Computed values

Calculations on YScSn2 in Pm with HSE03 yield a density of states within about 0.4 eV of the Fermi energy of 0.494 states/eV per atom. With PBEsol, we obtain for orthorhombic ordered CaHf<sub>0.5</sub>Zr<sub>1.5</sub>Ir<sub>2</sub> in C222, orthorhombic a density of states within about 0.4 eV of the Fermi energy of 0.637 states/eV per atom, a G<sub>H</sub> of 33.94 GPa, an E<sub>Hill</sub> of 93.59 GPa, a Γ-point frequency of the computational cell's topmost phonon branch of 263.5 cm^-1, an E<sub>mix</sub> (ref. CaHf<sub>2</sub>Ir<sub>2</sub> and CaZr<sub>2</sub>Ir<sub>2</sub>, both I4/mmm) of 0.463 meV atom⁻¹ and a ν (Hill average) of 0.379. Calculations on B2 ScAl with MS-B86bl yield a density of states within about 0.4 eV of the Fermi energy of 0.476 states/eV per atom. With vdW-DF3-opt1, we obtain for trigonal Zr<sub>3</sub>Hf<sub>2</sub>NbN<sub>6</sub> in P3m1, trigonal a density of states within about 0.4 eV of the Fermi energy of 0.344 states/eV per atom. Calculations on monoclinic LiS<sub>8</sub> in C2/m, monoclinic with rVV10 yield a density of states within about 0.4 eV of the Fermi energy of 0.272 states/eV per atom and a Γ-point frequency of the computational cell's topmost phonon branch of 665.0 cm^-1. Calculations on monoclinic Y<sub>6</sub>C<sub>3</sub>Se<sub>2</sub>S in C2/m, monoclinic (at a pressure of 1.5 GPa) with LDA yield a density of states within about 0.4 eV of the Fermi energy of 0.152 states/eV per atom. With AM05, we obtain for tetragonal RuTaO<sub>4</sub> in I4<sub>1</sub>md, tetragonal a density of states within about 0.4 eV of the Fermi energy of 0.431 states/eV per atom and a spin polarisation in the vicinity of the Fermi level of -2.95 %. Calculations on orthorhombic HfMoGe in Pnma, orthorhombic (+1% equibiaxial strain in (010)) with r²SCAN yield a density of states within about 0.4 eV of the Fermi energy of 0.428 states/eV per atom, a strain energy of 2.863 meV atom⁻¹ and an average in-plane normal stress (+ tensile, − compressive) of 2.695 GPa. With r²SCAN, we obtain for Y4HfZr3Sb4 in C2/m a density of states within about 0.4 eV of the Fermi energy of 0.897 states/eV per atom, a Γ-point frequency of the computational cell's topmost phonon branch of 220.2 cm^-1 and an E<sub>mix</sub> (ref. YZrSb and YHfSb, both I4/mmm) of -0.146 meV atom⁻¹. With LAK, we obtain for trigonal Sn<sub>2</sub>GeSi<sub>9</sub> in P3m1, trigonal (uniaxially strained by +2.4% along [0001], zero transverse strain) a density of states within about 0.4 eV of the Fermi energy of 0.097 states/eV per atom, a strain energy of 7.629 meV atom⁻¹ and a uniaxial stress (+ tensile, − compressive) of 4.329 GPa. Calculations on Mo3Mn3Ir3Si2Ge in Imm2 with r²SCAN (remark: doubtful) yield a density of states within about 0.4 eV of the Fermi energy of 0.313 states/eV per atom, a spin polarisation in the vicinity of the Fermi level of 57.69 %, a Γ-point frequency of the computational cell's topmost phonon branch of 305.9 cm^-1, a maximum local spin moment of 3.155 Bohr magnetons and an E<sub>mix</sub> (ref. MoMnIrSi and MoMnIrGe, both F-43m) of 0.877 meV atom⁻¹. Calculations on CdCu2O3 in Pmmn with PBEsol+D3(BJ) yield a density of states within about 0.4 eV of the Fermi energy of 0.292 states/eV per atom. Calculations on Ta4Pt in C2/m with PBEsol yield a density of states within about 0.4 eV of the Fermi energy of 0.840 states/eV per atom, a G<sub>H</sub> of 77.71 GPa, an E<sub>Hill</sub> of 209.2 GPa, a Γ-point frequency of the computational cell's topmost phonon branch of 186.5 cm^-1, a ν (Hill average) of 0.346 and a longitudinal acoustic velocity (polycrystalline average) of 4.284 km s⁻¹. With LAK, we obtain for orthorhombic ordered Ba<sub>0.5</sub>Ca<sub>0.5</sub>Cu<sub>2</sub>Si<sub>2</sub>N in Cmmm, orthorhombic a density of states within about 0.4 eV of the Fermi energy of 0.284 states/eV per atom. With r2SCAN+D3(BJ), we obtain for trigonal In<sub>2</sub>Al<sub>4</sub>N<sub>3</sub>As<sub>3</sub> in P3m1, trigonal a density of states within about 0.4 eV of the Fermi energy of 0.049 states/eV per atom. With r²SCAN, we obtain for trigonal Ti<sub>2</sub>CB in P-3m1, trigonal a density of states within about 0.4 eV of the Fermi energy of 0.350 states/eV per atom.